According to HSEsol, In3AlP4 (I-42m) (remark: without LO-TO splitting) has a highest Γ-point phonon frequency of 427 1/cm.
At the DFT (r2SCAN) level, BaIn₂Te₄ (barium indium telluride) (Cccm, no. 66) (remark: without LO-TO splitting) shows a highest Γ-point phonon frequency of 193 1/cm.